Simulation summary

A (100) slab of potassium calcium arsenide KCaAs [No. 129] (10.1 Å thick film) was studied in r²SCAN, where its electron affinity equals 2.0 eV.
A neutral nitrogen-site vacancy (site 5 of 5) in Zr3Hf3CN5 [No. 156] (36-site supercell) was studied in HSE06, where its density of states within about 0.4 eV of the Fermi level equals 0.221 states/eV per atom.